HSE run on ScInSiGeO7 (space group P1) (remark: doubtful: it includes the strain energy of another functional's geometry) finished: energy of mixing from ScInSi2O7 and ScInGe2O7 in the C2 structure = 4.450 meV/atom